Zn3S2Te (I-4m2), (001) in-plane biaxial strain of -3% | r2SCAN | energy relative to the unstrained cell: 11.45 meV/atom | mean in-plane stress, positive in tension: -2.829 GPa
RbHgF3 (Pm-3m), +3% biaxial strain in the (001) plane, other dimensions held | PBE (remark: doubtful) | energy relative to the unstrained cell: 9.910 meV/atom
ScTeCl, two-dimensional structure, uniaxial ΔL/L0 = +2.4% along the in-plane direction orthogonal to a shortest lattice vector | r2SCAN | energy relative to the unstrained cell: 0.507 meV/atom | uniaxial stress, positive in tension: 0.149 N/m
zinc-blende GeC (F-43m), +2% equibiaxial strain in (001), other strain components zero | PBE | energy relative to the unstrained cell: 11.85 meV/atom | mean in-plane stress, positive in tension: 7.534 GPa
B2 NiAl, (110) in-plane biaxial strain of -1% | EAM (force field) | energy relative to the unstrained cell: 2.388 meV/atom | mean in-plane stress, positive in tension: -3.460 GPa
GeBi2Te4, two-dimensional structure, in-plane strain: -1.6%, biaxial | PBEsol | energy relative to the unstrained cell: 3.967 meV/atom | mean in-plane stress, positive in tension: -1.824 N/m
Hf2TiMoSi4 (Pm), +2% biaxial strain in the (001) plane | r2SCAN (remark: doubtful) | energy relative to the unstrained cell: 10.78 meV/atom
CdSn3O4, two-dimensional structure, uniaxial ΔL/L0 = +2% along the in-plane direction orthogonal to a shortest lattice vector | LDA | energy relative to the unstrained cell: 3.128 meV/atom | uniaxial stress, positive in tension: 1.269 N/m
AgCuAl2 (P-6m2), (10-10) in-plane biaxial strain of +2% | SevenNet-0 (machine-learned potential) | energy relative to the unstrained cell: 3.460 meV/atom | mean in-plane stress, positive in tension: 1.746 GPa
AgPb3 (I4/mmm), +1.5% equibiaxial strain in (100), other strain components zero | PET-OMat-S (machine-learned potential) | energy relative to the unstrained cell: 3.318 meV/atom | mean in-plane stress, positive in tension: 1.214 GPa
Cs2HgGeCl6 (Amm2), ε_[001] = -0.75%, uniaxial | PET-OMAD-S (machine-learned potential) | energy relative to the unstrained cell: 0.115 meV/atom | uniaxial stress, positive in tension: -0.175 GPa
ordered K0.5Li0.5NbO3 (R3m), (0001) in-plane biaxial strain of +0.8% | PBE | energy relative to the unstrained cell: 0.835 meV/atom | mean in-plane stress, positive in tension: 0.942 GPa